Computed values

[DFT (PBE)] InGaO3 (space group Cm), +2% uniaxial strain along [010]: strain energy = 2.573 meV atom⁻¹, uniaxial stress (+ tensile, − compressive) = 3.300 GPa
[PET-OMAD-S (machine-learned potential)] Co2Al5 (space group C2/m, no. 12), (100) in-plane biaxial strain of +2.4%: strain energy = 10.60 meV atom⁻¹, mean in-plane stress σ∥ (positive = tensile) = 4.955 GPa
[DFT (PBEsol)] B2AsSb (space group R3m, no. 160), -1% uniaxial strain parallel to [0001]: strain energy = 1.422 meV atom⁻¹, uniaxial stress (+ tensile, − compressive) = -2.795 GPa
[DFT (PBEsol)] delafossite CuInO2 (space group R-3m, no. 166), (0001) in-plane biaxial strain of -2%: strain energy = 6.991 meV atom⁻¹, mean in-plane stress σ∥ (positive = tensile) = -3.942 GPa